ordered Sn0.25Ge0.25Si0.5O2 (Pmmm) ((001) plane strained biaxially by +2%) was studied in rigid-ion Morse (force field), where its energy relative to the unstrained cell equals 14.66 meV/atom and its mean in-plane stress, positive in tension equals 11.91 GPa.
AlBNP (P3m1) ((0001) plane strained biaxially by -1%) was studied in DFT-LDA, where its energy relative to the unstrained cell equals 3.204 meV/atom and its mean in-plane stress, positive in tension equals -4.685 GPa.
ordered Ga0.75Al0.25N (P-43m) ((001) plane strained biaxially by +1%) was studied in r2SCAN+D3(BJ), where its energy relative to the unstrained cell equals 1.598 meV/atom and its mean in-plane stress, positive in tension equals 2.598 GPa.
Mn2FeCo (Pmm2) (+1% [001] uniaxial strain) was studied in MACE-MPA-0 (machine-learned potential), where its energy relative to the unstrained cell equals 0.913 meV/atom and its uniaxial stress, positive in tension equals 2.747 GPa.
ordered In0.4Ga0.2Al0.4P (Cm) ((010) plane strained biaxially by -1%) was studied in WC, where its energy relative to the unstrained cell equals 2.138 meV/atom and its mean in-plane stress, positive in tension equals -1.533 GPa.
Within PET-MAD-S 1.6+D3(BJ) (machine-learned potential), Sb2Te3 (R-3m) (ε_biax = +3% in the (0001) plane, all other strains zero) is found to have an energy relative to the unstrained cell of 13.58 meV/atom and a mean in-plane stress, positive in tension of 2.078 GPa.
CrNiAs (P-62m) (-1.5% [11-20] uniaxial strain) was studied in MACE-MPA-0 (machine-learned potential), where its energy relative to the unstrained cell equals 1.649 meV/atom and its uniaxial stress, positive in tension equals -2.622 GPa.
Within CHGNet 0.3.0 (machine-learned potential), YBiV2O8 (I-4m2) ((110) plane strained biaxially by -1.5%) is found to have an energy relative to the unstrained cell of 2.167 meV/atom and a mean in-plane stress, positive in tension of -1.610 GPa.
NbWMo2Se8 (Pmm2) ((010) plane strained biaxially by +3%) was studied in rev-vdW-DF2, where its energy relative to the unstrained cell equals 22.64 meV/atom and its mean in-plane stress, positive in tension equals 5.400 GPa.
Within PET-MAD-S 1.6 (machine-learned potential), rutile SnO2 (P42/mnm) (+1% biaxial strain in the (001) plane) is found to have an energy relative to the unstrained cell of 2.335 meV/atom and a mean in-plane stress, positive in tension of 3.042 GPa.
Within DFT (PBE), ordered Ba0.5Sr0.5TiO3 (Fm-3m) ((001) plane strained biaxially by +3%) is found to have an energy relative to the unstrained cell of 20.85 meV/atom and a mean in-plane stress, positive in tension of 8.429 GPa.
Within r2SCAN meta-GGA, CsCl-type RbI (Pm-3m) (-1% biaxial strain in the (001) plane) is found to have an energy relative to the unstrained cell of 1.187 meV/atom and a mean in-plane stress, positive in tension of -0.350 GPa.
cinnabar-type CdTe ((10-10) plane strained biaxially by +1.5%) was studied in bond-order (force field), where its energy relative to the unstrained cell equals 2.429 meV/atom and its mean in-plane stress, positive in tension equals 0.939 GPa.
Within PET-MAD-S 1.6 (machine-learned potential), Tl2Y2S3O (Pm) ((001) plane strained biaxially by -2%) is found to have an energy relative to the unstrained cell of 7.651 meV/atom and a mean in-plane stress, positive in tension of -2.493 GPa.
Within Tersoff (force field), Si7C (Amm2) (-2.4% biaxial strain in the (001) plane) is found to have an energy relative to the unstrained cell of 12.28 meV/atom and a mean in-plane stress, positive in tension of -4.889 GPa.
ordered Ta0.25Nb0.75WMo (Cm) (-1.5% [100] uniaxial strain) was studied in DFT (PBE), where its energy relative to the unstrained cell equals 3.171 meV/atom and its uniaxial stress, positive in tension equals -4.200 GPa.